First-principles data

When CrGaSe$_{3}$ (Cmc2$_{1}$, No. 36) is calculated with r²SCAN+rVV10, the a is 3.772 Å, the unit-cell edge length b is 19.27 Å, the lattice constant c is 6.153 Å, the ρ$_{calc}$ is 5.327 g/cc, the mean distance to the closest neighbouring atom is 2.416 Å and the mean interlayer d-spacing is 9.635 Å.
When Na substituting for Ca (site 1 of 2) in two-layer pseudowollastonite (CaSiO3) (C2/c) (1 in 6) is calculated with DFT (r2SCAN), the total magnetization of the cell is 1 μB and the maximum local spin moment is 0.093 μB.
We ran DSH on Rb$_{2}$CaZn$_{2}$Se$_{4}$ (C2/m, No. 12) and found that its theoretical band gap is 3.58 eV.
When the (110) surface plane of Y$_{5}$NiAu$_{4}$ (P4/mmm, No. 123) (5.0 Å thin film) is calculated with hybrid DFT (HSE06), the DOS near E$_{F}$ (about ±0.2 eV) is 0.797 states/eV per atom.
We ran DFT (r2SCAN) on the (100) surface plane of Fe$_{10}$Si (C2/m, No. 12) (14.9 Å thin film) and found that its magnetic moment is 2.42 Bohr magnetons per atom.
When CaCuO$_{2}$ (Cmmm, No. 65) is calculated with r²SCAN+rVV10, the volume is 11.9 Å³ per atom.
We ran SOGGA on a 2D sheet of TiPtSe$_{4}$ (C2/m, No. 12) (3-layer) and found that its E$_{vac}$ − E$_{CBM}$ is 4.80 eV.
When Zr3Ti2S10 (C2/m) is calculated with MACE-MPA-0+D3(BJ) (machine-learned potential) (remark: without LO-TO splitting), the highest Γ-point phonon frequency is 348 1/cm.
We ran DFT (r2SCAN) on the $\mathrm{Ce_{Th}}$ defect in CaLa$_{2}$ThN$_{4}$ (I4/mmm, No. 139) (1 out of 4) and found that its a is 5.146 Å, its lattice constant c is 10.66 Å, its doped-site bond distance d$_{avg}$, averaged over the 6 nearest neighbours is 2.490 Å and its relative change in mean atomic volume is -0.694 %.
When a neutral Ba interstitial in Ba2CuGa7 (P4mm) (30-atom cell, from the pure elements) is calculated with r²SCAN+SOC (remark: doubtful: it includes the strain energy of another functional's geometry), the formation energy E$_{f}$ is 4.16 eV.
When a 2D sheet of InS (indium(II) sulfide) (R-3m, No. 166) (4-layer) is calculated with rVV10, the average electron effective mass is 0.18 m_e.
We ran DFT (PBEsol) on the (010) surface of Y3Si (Pnma) (4.5 Å film) and found that its electron work function is 2.86 eV.
We ran DFT (PBEsol) on a substitutional yttrium impurity at the strontium site (Y_Sr) in AlTiSr2O6 (Fm-3m) (site fraction 1/8) and found that its substitution energy is -2.75 eV.
When Co$_{2}$Pd$_{3}$Ni$_{2}$ (R3m, No. 160) is calculated with DFT (PBEsol), the magnetic moment is 0.84 Bohr magnetons per atom.
We ran DFT (r2SCAN) on the (11-20) surface plane of KZnSb (P-6m2, No. 187) (4.5 Å thin film) and found that its surface energy σ is 0.45 J m-2.
We ran hybrid DFT (HSE06) on the (10-10) surface of Zr3Ti3GeSi2 (P-62m) (18.2 Å film) and found that its electron work function is 3.53 eV.
We ran PBEsol+U on Zr substituting for In in wolframite-type InVO4 (P2/c) (1 in 4) and found that its total magnetization of the cell is 1 μB and its maximum local spin moment is 0.971 μB.
We ran hybrid DFT (HSE06) on the $\mathrm{Vac_{La}}^{0}$ defect (site 5 of 5) in La$_{14}$InSn (P4/mmm, No. 123) (32-atom cell, chemical potentials of the pure elements) (remark: doubtful: it includes the strain energy of another functional's geometry) and found that its formation energy E$_{f}$ is 1.17 eV.
We ran DFT (r2SCAN) on PdPt$_{3}$P$_{2}$Te$_{6}$ (C2/m, No. 12) and found that its DOS near E$_{F}$ (about ±0.4 eV) is 0.337 states/eV per atom and its E$_{mix}$ (ref. Pd$_{2}$PTe$_{3}$ and Pt$_{2}$PTe$_{3}$, both P-3m1) is 3.522 meV atom⁻¹.
We ran DD-r²SCANH on the $\mathrm{Zn_{Al}}$ defect in GaAl$_{2}$P$_{2}$Sb (I-4m2, No. 119) (1 out of 10) (remark: doubtful) and found that its theoretical widest DOS gap near the Fermi level E$_{F}$ is 1.075 eV, its total magnetization of the cell is 0.000 μB and its maximum local spin moment is 0.000 μB.
When the $\mathrm{F_{O}}$ defect (site 3 of 6) in BaV$_{3}$O$_{8}$ (P2$_{1}$/m, No. 11) (1 out of 32) is calculated with DFT (LDA) (remark: doubtful: the moment doesn't fit the electron count, so bands are partly filled on this k-mesh), the total magnetization of the cell is 4.77 μB and the maximum local spin moment is 0.832 μB.
When the (100) surface plane of SrAgAl$_{2}$Si (Imm2, No. 44) (4.2 Å thin film) is calculated with hybrid DFT (HSE06), the theoretical band gap is 0.00 eV.
When the $\mathrm{Vac_{Ir}}^{0}$ defect (next to 4 Cu and 8 Ir) in Ir$_{3}$Cu (C2/m, No. 12) (36-site supercell, μ_Ir at the Ir-rich limit) is calculated with hybrid DFT (HSE06) (remark: doubtful: it includes the strain energy of another functional's geometry), the formation energy E$_{f}$ is 2.15 eV.
We ran Stillinger-Weber (force field) on ordered Cd$_{0.2}$Zn$_{0.8}$S (Imm2, No. 44) (remark: without LO-TO splitting) and found that its highest Γ-point phonon frequency is 465 1/cm.